First-principles data

a-WO3 with 4.1 OH/nm² (W native oxide model), reaction C5H13O2Si* + H2O → C5H14O3Si + H* at a full inhibitor layer of trimethoxy(propyl)silane (bound by Si(nPr)(OMe)3 + H* → SiC5H13O2* + CH4O; 2.0 per nm²), 1.46 nm² surface unit cell by HSE06-D3(BJ)//r2SCAN+rVV10 (remark: r2SCAN+rVV10 missed its lab check on layers' densities and losses; one patch of a glass that a learned potential made) => activation barrier from the adsorbed state 1.06 eV, apparent activation energy relative to the separated reactants 0.76 eV, reaction energy to the adsorbed products, relative to the separated reactants -0.10 eV, overall energy change of reaction from isolated reactants to isolated products 1.11 eV, ΔE_des (gaseous product) 1.21 eV
TiN(100) (clean surface), reaction Mo(cht)(CO)3 → Mo(cht)(CO)2* + CO* (Mo(cht)(CO)3 = tricarbonyl(cycloheptatriene)molybdenum) at a full inhibitor layer of acetylacetone (enol) (bound by Hacac → C5H7O2* + ½ H2; 3.4 per nm²), 1.78 nm² surface unit cell by rev-vdW-DF2//r2SCAN+rVV10 (remark: not checked against measurements; from a constrained structure, not a true saddle) => apparent activation energy relative to the separated reactants 4.07 eV, ΔETS, inhibited minus uninhibited surface, each at its best site 4.66 eV